Computed values

| Compound | System | Functional | Remark | Result |
|---|---|---|---|---|
| SiMe3(NMe2) adsorbed on bare Ru(0001) | coverage 0.99 per nm², intact | vdW-DF2 | the same calculation in r2SCAN+rVV10 missed its lab check | adsorption energy (negative if bound) -0.71 eV |
| hydroxylated m-HfO2(-111) slab with 2.3 singly coordinated and 2.3 bridge-bonded OH groups per nm² of surface | N atom (in C6H15HfN2; bonded to 2 C and Hf, and to Hf of the surface; N-C 1.46 to 1.49 Å, N-Hf 2.15 Å, N-surface Hf 2.27 Å) of the adsorbed product of the step O-Hf(NEtMe)3* → O-Hf(NEtMe)(NMeCHMe)* + HNEtMe (earlier: Hf(NEtMe)4 binds at O-H and loses NEtMe as HNEtMe), areal coverage of 0.76 per square nanometer | r²SCAN ΔSCF on r²SCAN+rVV10 geometries | its lab check passed, but had no case like this; the product may have lower forms | core-level N 1s binding energy (from the vacuum level of the adsorbate-free surface, calibrated to one measured line) 402.72 eV |
| amorphous InGaZnO4 (cooled at 3 K/ps) | In atom (bonded to 5 O at 2.06 to 2.26 Å) (the lower in coupling of 2 such), defect-free, quenched sample 1 | r²SCAN with semicore states | such values missed their lab check, which had only other elements; a learned potential made the glass | quadrupole coupling C_Q of ¹¹⁵In 58 MHz |
| cyclo[C(C)CHCHCHCH]* + O* → cyclo[C(C)CCHCHCH]* + OH* on Ir(111) | - | rev-vdW-DF2 | this method missed its lab check | activation barrier from the separately adsorbed reactants 1.67 eV |
| amorphous SiO2 surface carrying 4.1 × 10¹⁴ OH/cm² | band of the antisymmetric C-H stretch of CH3 bonded to Si (4 modes per cell) at the reacting site before the step O-H* + O-SiMe2(NMe2)* → (O)2SiMe2* + HNMe2 (earlier: SiMe2(NMe2)2 binds at O-H and loses NMe2 as HNMe2), supercell cross-section 1.5 nm² | r²SCAN+rVV10 | not checked against measurements; one small patch, and a learned potential made the glass | infrared intensity (per cell, field normal to the surface) 12 km/mol |
| amorphous Si3N4 | reaction Si-N + H2S → Si-SH + H-N of one molecule with one Si-N bond, at one 1.74 Å bond picked as typical, with the attacked Si bonded to 4 N, and the leaving N to 3 Si at angles of 109° and 130° to the bond | PBE0-D3(BJ) on r²SCAN+rVV10 geometries | barely checked against measurements; a learned potential made the glass; other bonds change too; probably about 0.2 eV too low, to judge by coupled cluster on molecules; includes the molecule's move from another atom, where it may react more easily; the attacked bond doesn't fully break | activation barrier (from the molecule's lowest state beside the bond) 1.00 eV |
| clean Si(001)-(2×1) apart from the reaction site | reaction AsHC(CH3)3* → AsH* + H* + CH2C(CH3)2(g) (β-hydride elimination; the group's β H atom goes to a surface Si atom that is two bonds from its site) at the two atoms of one dimer (Si-AsHC(CH3)3 and Si-H), periodic surface cell, 2.36 nm² | rev-vdW-DF2//r²SCAN+rVV10 | not checked against measurements; a bare dimer is flat rather than buckled in some state | reaction energy (to the separated products) 1.29 eV; reaction energy (to the adsorbed products, before desorption) 0.99 eV; desorption energy of the gaseous product 0.30 eV |
| Mg-Hf co-doped wurtzite GaN with 8.33% Mg and 8.33% Hf on the cation sites | (0001) thin film under 0% biaxial strain, one quasirandom Ga40Mg4Hf4N48 supercell | r²SCAN+rVV10 | not checked against measurements | longitudinal sound speed along c at open circuit 7.32 km/s |
| a-InGaO (In:Ga = 1:2) | O atom (bonded to 2 In and 1 Ga; 2.54 Å from the defect) at interstitial H (charge -1; as H on metal; nearest metals In at 1.8 Å, In at 2.0 Å, Ga at 2.8 Å, In at 3.0 Å and In at 3.6 Å) | DFT (r2SCAN) | not checked against measurements; a learned potential made the glass; usually not the lowest form at this charge; includes a lasting rearrangement of the glass; without the cell's charged background, about 0.2 eV higher per unit of positive charge; with the core hole its sign may differ | initial-state O 1s binding-energy shift (relative to its element's mean in the defect-free film) -0.83 eV; initial-state O 1s binding-energy shift (relative to the same atom without the defect) -0.57 eV |
| amorphous In-Ga-Zn oxide (In:Ga:Zn = 1:4:1) | Ga atom (neighbours O at 1.86, 1.88, 1.88, 2.10 and 2.12 Å; nearest metal Ga at 2.88 Å; 5.93 Å from the defect) at an O vacancy holding one H (charge 0; as H on metal; the missing O was bonded to 2 Ga; nearest metals Ga at 1.8 Å, Ga at 2.5 Å, Zn at 2.7 Å, Ga at 2.8 Å and Zn at 3.0 Å) | LAK on r²SCAN geometries | a learned potential made the glass; this form is never the stable one in HSE06 | net s spin on the atom (in its PAW sphere) 0.004 electrons; net p spin on the atom (in its PAW sphere) 0.003 electrons; net d spin on the atom (in its PAW sphere) 0.001 electrons |
| uncovered (110) face of molybdenum | W atom (in F5W; bonded to 5 F, and to 2 Mo of the surface) of the adsorbed product of the step WF6 → WF5* + F*, areal coverage of 0.89 per square nanometer | PBEsol ΔSCF on r²SCAN+rVV10 geometries | not checked against measurements; the product may have lower forms; less sure for a transition metal in a compound | core-level W 4f7/2 binding-energy shift (relative to W bonded to 6 F in gaseous WF6, after adding the adsorbate-free surface's work function) -7.66 eV |
| the reaction CH3NHC* → CH2NHC* + H* on Ni-terminated δ-Ni2Si(100) (axes b < a < c) | - | r²SCAN+rVV10//rev-vdW-DF2 | not checked against measurements | reaction energy (each species adsorbed separately) 0.57 eV |